With r²SCAN, we obtain for the (012) surface of Zr2CoNiGeSb [I212121] (no spin) a surface energy of 1.99 J/m².
With r²SCAN, we obtain for the (101) face of Co-Ga-Al compound CoGaAl [Pnma] (spin-unpolarized) a surface energy of 1.41 J/m².